The V<sub>O</sub> defect in trigonal Pb<sub>2</sub>(BO<sub>3</sub>)Br (P321) was studied in DD-RSH-CAM (remark: further charges may be stable), where its transition level above valence band (+2/0) equals 3.05 eV and its transition level below conduction band (+2/0) equals 2.21 eV.

Within HSE06, F on Te's site in CdZnTe2 (Cm) (site 2a at 0.68 0 0.53) is found to have a transition level above valence band (+1/-1) of 1.17 eV and a transition level below conduction band (+1/-1) of 0.67 eV.